First-principles data

formula  case  theory  remark  result
V_N defect in the interface region of Al2O3 on GaN(0001)  6.2-Å depth in GaN relative to interface 2, (000-1) (N-polar) GaN face adjoining Al2O3, bonded to 4 Ga atoms  hybrid DFT (HSE06)  one site in one model; a metastable level; this method missed its lab check  vertical CTL from q = +3 to q = +2 with respect to the GaN VBM 1.39 eV; structural relaxation energy after vertical charging, q = +3 to q = +2 0.96 eV; vertical CTL from q = +2 to q = +3 with respect to the GaN VBM -0.45 eV; structural relaxation energy after vertical charging, q = +2 to q = +3 0.88 eV; ΔQ (+3/+2) 4.0 amu^½ Å
single nitrogen vacancy near the interface of fully strained Al0.25Ga0.75N on (0001)-oriented GaN  0.9 Å into GaN from interface 2, N-face GaN (000-1) / Al0.25Ga0.75N, mixed 1 Al, 3 Ga coordination  hybrid DFT (HSE06)  one site in one model; this method missed its lab check  vertical CTL from q = 0 to q = +1 with respect to the GaN VBM 2.38 eV; structural relaxation energy after vertical charging, q = 0 to q = +1 0.80 eV; ΔQ (+1/0) 2.9 amu^½ Å
N vacancy near the SiO2/GaN interface, polar faces of GaN  5.9-Å depth in GaN relative to interface 2, (000-1) (N-polar) GaN face adjoining SiO2, bonded to 4 Ga atoms  hybrid DFT (HSE06)  one site in one model; this method missed its lab check  vertical CTL from q = +1 to q = 0 with respect to the GaN VBM 3.65 eV; structural relaxation energy after vertical charging, q = +1 to q = 0 0.62 eV; vertical CTL from q = 0 to q = +1 with respect to the GaN VBM 2.20 eV; structural relaxation energy after vertical charging, q = 0 to q = +1 0.83 eV; ΔQ (+1/0) 3.5 amu^½ Å